We ran PBEsol on a (210) slab of LiRuAl₂ intermetallic [Fm3̄m] and found that its surface energy per unit area is 1.83 J m-2.